compound	space group	method	remark	linear electrooptic coefficient r33 (electronic only) [pm/V]	linear electrooptic coefficient r13 (electronic only) [pm/V]	linear electrooptic coefficient r51 (electronic only) [pm/V]	linear electrooptic coefficient r22 (electronic only) [pm/V]
ordered ZnTe0.5Se0.5	P3m1	r2SCAN and r2SCAN+rVV10	signs depend on the cell's orientation	3.70	-0.90	-0.87	0.84